1. CH3Cl adsorbed on Co/Si-terminated CoSi2(110): r²SCAN+rVV10//rev-vdW-DF2 (remark: the same calculation in rev-vdW-DF2 missed its lab check) adsorption energy (negative values indicate binding) -0.62 eV, formation energy E$_f$ with respect to gaseous CH$_4$, HCl and H$_2$ 0.32 eV
2. MoO$_2$Cl$_2$ on Si(111) terminated by one H atom per surface Si atom, associative (non-dissociative) adsorption at 0.87 nm⁻²: rev-vdW-DF2//r²SCAN+rVV10 (remark: not checked against measurements; at best metastable, as a reacted form is lower in r2SCAN+rVV10) E$_{ads}$ (negative for stable adsorption) -0.30 eV
3. N,N'-di-tert-butylacetamidine adsorbed on bare Cu(111), coverage 0.67 per nm², intact: vdW-DF2 (remark: the same calculation in r2SCAN+rVV10 missed its lab check) E$_{ads}$ (negative for stable adsorption) -0.65 eV
4. adsorbed CH$_4$ on Rh(111) with preadsorbed CH at 4.0 per nm², A = 1.01 nm²: r²SCAN+rVV10//rev-vdW-DF2 (remark: the same calculation in rev-vdW-DF2 missed its lab check on clean surfaces; the slab's lower magnetic state isn't used) adsorption energy (negative values indicate binding) -0.22 eV, shift in adsorption energy vs. the clean surface (positive if weaker) -0.01 eV